DFT results

With r2SCAN+rVV10, we obtain for cubic Hg₇Cd₂₄RhTe₃₂ (P-43m) a formation energy of -0.40 eV per atom.
Calculations on β-nickel oxalate with r2SCAN+rVV10 yield a shear modulus of 52 GPa and a Young's modulus of 128 GPa.
With DFT (r2SCAN), we obtain for monoclinic Hf₃₆AgGe₁₂N₁₂ (Pm) (non-spin-polarized) a formation energy of -1.09 eV per atom.
With DFT (r2SCAN), we obtain for the (110) surface of tetragonal Zr₃S (P4₂/n) a surface energy of 1.55 J/m².
With r2SCAN+rVV10, we obtain for the (11-1) surface of monoclinic Cu₂Al₂TeSe₃ (C2) a surface energy of 0.56 J/m².
Calculations on the (10-10) surface of hexagonal Zr₂VRe₃ (P6₃/mmc) (slab: large) with DFT (r2SCAN) yield an adsorption energy of F by r2SCAN of -2.52 eV.
Experiment gives AlPO4 (phase not stated) a density of 2.56 g/cm³ (296 K). Calculations on tetragonal aluminium phosphate (I-4) with r2SCAN+rVV10 yield a density of 2.29 g/cm³, an energy above competing phases of 21 meV/atom and a cohesive energy of 5.97 eV/atom.
With r2SCAN+rVV10, we obtain for monoclinic Hg₂CdS₃ (Cc) a bulk modulus of 62 GPa.
With DFT (r2SCAN), we obtain for orthorhombic neodymium scandate (Pnma) a formation energy of -3.80 eV per atom.
With DFT (r2SCAN), we obtain for trigonal Sr₂MgH₆ (P-3m1) a volume of 12.1 Å³ per atom.
With DFT (r2SCAN), we obtain for orthorhombic Hf₂Rh₅In (Pbam) a density of 12.97 g/cm³, an energy above competing phases of -34 meV/atom, a cohesive energy of 6.15 eV/atom and a states at Fermi level of 0.57 per eV per atom.
With DFT (r2SCAN), we obtain for cubic Ti₂TcOs (Fm-3m) a formation energy of -0.70 eV per atom.